First-principles data

α-quartz SiO2(10-10) carrying 7.6 nm⁻² of vicinal silanols, surface O atom (bonded to H and Si, and to Al of the adsorbate; donating an H bond to O; 0.1 Å below the adsorbate-free surface's top heavy atom) beside intact adsorbed AlCl3, coverage 0.76 per nm² by r2SCAN on r2SCAN+rVV10 geometries => Bader charge of O (ground state) -1.58 e, Bader charge of O (with the core hole, counting its charge) -0.92 e
hydroxylated anatase TiO2(001), with 4.7 terminal OH per nm², surface O atom (bonded to Ti, and to Ti of the adsorbate; accepting an H bond from O; 0.1 Å above the adsorbate-free surface's top heavy atom) beside the adsorbed product of the step O-Ti(NMe2)3* + O3 → O-Ti(NMe2)2(NMeCH2-OOOH)* (earlier: Ti(NMe2)4 binds at O-H and loses NMe2 as HNMe2), coverage 0.78 per nm² by r2SCAN on r2SCAN+rVV10 geometries (remark: the real surface's full reconstruction is left out; the product may have lower forms) => Bader charge of O (ground state) -1.18 e, Bader charge of O (with the core hole, counting its charge) -0.74 e
quartz-type GeO2, Hf–F defect pair (HfGe–FO), charge +1 by r²SCAN => Bader charge of O (mean over 2 atoms 1.9 Å from the defect's centre) -1.23 e, Bader charge of O (one atom 2.0 Å from the defect's centre) -1.24 e, Bader charge of Ge (one atom 3.1 Å from the defect's centre) 2.56 e, Bader charge of O (mean over 2 atoms 3.3 Å from the defect's centre) -1.25 e, Bader charge of Ge (one atom 3.4 Å from the defect's centre) 2.49 e, Bader charge of O (one atom 3.6 Å from the defect's centre) -1.31 e
monoclinic O2Zr, Sr–Si defect pair (SrZr–SiZr), charge -2 by r²SCAN => Bader charge of O (one atom 2.9 Å from the defect's centre, the higher in value of 2 sorts there) -1.30 e, Bader charge of O (one atom 3.1 Å from the defect's centre) -1.29 e, Bader charge of O (one atom 3.2 Å from the defect's centre) -1.29 e, Bader charge of O (one atom 3.4 Å from the defect's centre) -1.36 e, Bader charge of O (one atom 3.5 Å from the defect's centre) -1.53 e, Bader charge of Zr (one atom 3.6 Å from the defect's centre) 2.64 e
hydroxylated (-111) face of monoclinic-phase HfO2 bearing 2.3 terminal and 2.3 bridging OH groups per square nanometer, surface O atom (bonded to Hf, and to Si of the adsorbate; level with the adsorbate-free surface's top heavy atom) beside the adsorbed product of the step O-SiH2(NHtBu)* + H2O → O-SiH2(OH)* + tBuNH2 (earlier: SiH2(NHtBu)2 binds at O-H and loses NHtBu as tBuNH2), coverage 0.76 per nm² by r2SCAN on r2SCAN+rVV10 geometries (remark: the product may have lower forms) => Bader charge of O (ground state) -1.47 e, Bader charge of O (with the core hole, counting its charge) -0.84 e
beta-Ga2O3, Zn–Ge defect pair (ZnGa–GeGa), charge 0, on the Ga site with 4 O at 1.84 to 1.87 Å by r²SCAN => Bader charge of O (one atom 1.1 Å from the defect's centre) -1.29 e, Bader charge of O (mean over 2 atoms 2.3 Å from the defect's centre) -1.30 e, Bader charge of O (one atom 2.4 Å from the defect's centre) -1.29 e, Bader charge of O (one atom 2.5 Å from the defect's centre) -1.29 e, Bader charge of O (one atom 2.9 Å from the defect's centre) -1.30 e, Bader charge of O (one atom 3.2 Å from the defect's centre) -1.30 e
hydroxylated wurtzite ZnO(10-10), with 3.0 terminal OH, 3.0 bridging OH and 3.0 H2O per nm², surface O atom (bonded to H and Zn, and to Hf of the adsorbate; donating an H bond to O; 0.1 Å below the adsorbate-free surface's top heavy atom) beside the adsorbed product of the step O-H* + Hf(NMe2)4 → O-Hf(NMe2)3* + HNMe2, coverage 0.75 per nm² by r2SCAN on r2SCAN+rVV10 geometries (remark: the product may have lower forms) => Bader charge of O (ground state) -1.34 e, Bader charge of O (with the core hole, counting its charge) -0.83 e